Calculated properties

rhombohedral MgCsH3 in R-3m, No. 166, Na substituting for Mg (site 1 of 2), 8.33% Na-doped; mBJ; highest spin magnetic moment among all atomic sites 0.074 Bohr magnetons
orthorhombic SmOF in Pnma, No. 62; r²SCAN+SOC; highest spin magnetic moment among all atomic sites 4.788 Bohr magnetons; magnitude of the largest atomic orbital magnetic moment 0.612 Bohr magnetons
L12 MnNi3 in Pm-3m; r²SCAN; highest spin magnetic moment among all atomic sites 3.615 Bohr magnetons [measured: ordered moment 3.18 μB (Cu3Au type, ordered, for Mn, 298 K, neutron diffraction)]